tetragonal zirconium arsenide (Zr2As) (I4/mmm) was studied in PET-OMat-S (machine-learned potential), where its C44 equals 59.04 GPa, its Poisson's ratio νH in the Hill approximation equals 0.289, its polycrystalline P-wave velocity equals 5.269 km s⁻¹, its aggregate shear-wave velocity VS equals 2.870 km s⁻¹ and its ΘD (elastic) equals 351.7 K.

Within r²SCAN, ZrSiS (P4/nmm) is found to have a C44 of 91.47 GPa, a Poisson's ratio νH in the Hill approximation of 0.226, a polycrystalline P-wave velocity of 7.110 km s⁻¹, an aggregate shear-wave velocity VS of 4.231 km s⁻¹ and a ΘD (elastic) of 541.3 K.